Calculations on white tin (Sn) with DFT-r2SCAN yield a crystal density of 7.15 g cm⁻³, a signed distance to the hull of all other phases (positive above) of 126 meV per atom, an atomization energy per atom of 3.13 eV per atom and a D(EF) of 0.44 per eV per atom. In the lab, it shows a density of 7.28 g/cm³ (white (β), 298 K) and a cohesive energy of 301.2 kJ/mol (bulk heat of sublimation). Calculations on rhombohedral La2NiMnO6 [R-3, #148] with UppASD yield a magnetic transition temperature TC (spin MC) of 619 K. In the lab, La2NiMnO6 (double perovskite) shows a Curie temperature of 275 K.